Simulation summary

Compound & Space group & Case & Method & Result \\
\hline
RuSc$_4$ & I4/m, No. 87 & - & PBEsol & volume per atom 20.7 Å³/atom \\
Cu$_2$Au$_2$ZrScMg$_2$ & P$\bar{4}$m2, No. 115 & keeping the Mg$_2$ScZrAu$_2$Ag$_2$ lattice & vdW-DF3-opt2 & DOS near E$_F$ (about ±0.2 eV) 0.649 states/eV per atom \\